Formula; Symmetry; Case; Functional; Remark; Result
ordered ZrVW0.5Mo0.5; C2/m; -; PBE; -; bulk modulus K 173 GPa
Sc3PO7; R3m; on the lattice of Ga3PO7; PBEsol; -; "mean nearest-neighbour distance 1.716 Å; mean distance d_avg of the 5 nearest atoms from the Sc site 1.961 Å"
Sc2SSe2; P-6m2; -; PBE; -; mean atomic volume 25.4 Å^3/atom
SbBiSe2Te; R3m; -; LDA; doubtful: it includes the strain energy of another functional's geometry; formation enthalpy -0.24 eV/atom